We ran r2SCAN+rVV10 on a free-standing (001) film of 6 cation layers cut from tetragonal (P42/nmc) Hf0.5Zr0.5O2 (indexed on a 3.6 × 3.6 × 5.2 Å cell, Hf and Zr in alternate planes, at +1.5% biaxial strain, bare, held to its symmetry) (remark: not checked against measurements; keeps its phase only while its symmetry is held) and found that its in-plane surface stress τ in the direction of the 5.14 Å cell vector (positive in tension) is 1.24 N/m, its surface stress in the in-plane direction orthogonal to the 5.14 Å edge of the surface cell (positive values tensile) is 1.36 N/m and its magnitude of the surface shear stress along the 5.14 Å cell edge is 6.04 N/m.